DFT results

## ZnNdRbTe3 (No. 63)
GGA-PBE results
remark: 4f levels left out
theoretical electronic band gap: 1.34 eV